formula; symmetry; system; theory; result
Cd2O8Ti3; No. 12; -; hybrid DFT (HSE06); cell volume per atom 12.0 Å³/atom
O8Si2V3; No. 7; neutral vanadium vacancy; r2SCAN+U; vacancy-induced Δμ_tot 3 Bohr magnetons